Calculated properties

crystal	space group	system	theory	remark	result
As vacancy near the heterointerface of In0.5Ga0.5P grown pseudomorphically on GaAs(001)	-	d = 2.1 Å from interface 1 into GaAs, NN: 4 Ga	TASK	one site in one model; a metastable level in HSE06; includes a wider rearrangement of the stack; the same calculation in HSE06 missed its lab check	transition level above valence band of GaAs (-1/-2) 1.21 eV
wurtzite GaN	P63mc	Cd on Ga's site next to Mn on Ga's site, charge -1, spin 2, about Cs symmetry	r²SCAN on HSE06 geometries	-	net spin on all the Cd atoms 0.00 electrons; net spin on all the Ga atoms 0.12 electrons; net spin on all the Mn atoms 3.71 electrons; net spin on all the N atoms 0.17 electrons